First-principles data

monoclinic SrVO$_{3}$ (strontium vanadium oxide) [P2$_{1}$/m], (010) surface, 5.9 Å film | r2SCAN | net spin moment 0.20 μB/atom
(100)-oriented tetragonal Pd-Ni-Cu compound PdNi$_{4}$Cu$_{4}$ surface [I4/mmm], 7.6 Å film | HISS | net spin moment 0.44 μB/atom
Ti4Cu2Al3Pt [Amm2] | r2SCAN | net spin moment 0.29 μB/atom
(11$\bar{2}$0)-oriented hexagonal Co-Cu compound Co$_{5}$Cu surface [P$\bar{6}$m2], 6.2 Å film | PBEsol | net spin moment 1.44 μB/atom
tetragonal copper(II) sulfate (CuSO$_{4}$) [P$\bar{4}$2c] | HSEsol | net spin moment 0.17 μB/atom
Ti5Co6Zn [Immm] | r2SCAN | net spin moment 0.33 μB/atom
orthorhombic K$_{2}$CuVS$_{4}$ (potassium copper vanadium sulfide) [Fddd], (100) surface, 4.0 Å film | r²SCAN+rVV10 | net spin moment 0.25 μB/atom
(010)-oriented monoclinic Co-Pt-Ni compound CoPt$_{2}$Ni$_{3}$ surface [Cm], 3.9 Å film | r²SCAN+rVV10 | net spin moment 1.00 μB/atom
monoclinic Fe-Co-Ni compound Fe$_{3}$Co$_{2}$Ni$_{7}$ [C2] | BEEF-vdW | net spin moment 1.30 μB/atom
(001)-oriented VLuO$_{3}$ perovskite surface, 5.1 Å film | rMS-RPBEl | net spin moment 0.40 μB/atom
GdHg, (110) film, about 13 Å thick, with La for the outermost Gd | PBEsol | net spin moment 2.24 μB/atom
triclinic VCsSSe$_{2}$ [P$\bar{1}$] | r2SCAN | net spin moment 0.20 μB/atom